Calculated properties

amorphous SiO2 with 4.1 OH per nm², F atom (in a molecule with no bond to the surface; bonded to C; one of 3 alike) of intact adsorbed CF3COOH, coverage 0.69 per nm²
functional: r2SCAN ΔSCF on r2SCAN+rVV10 geometries
remark: not checked against measurements; one small patch, and a learned potential made the glass; the surface is metastable, as it has a lower form
E_B(F 1s) − E_B(F 1s, F bonded to C in CF3COOH gas): -0.78 eV
initial-state contribution to the F 1s core-level shift relative to F bonded to C in gas-phase CF3COOH: -0.04 eV
F 1s core-level shift minus its initial-state part, relative to F bonded to C in gas-phase CF3COOH: -0.74 eV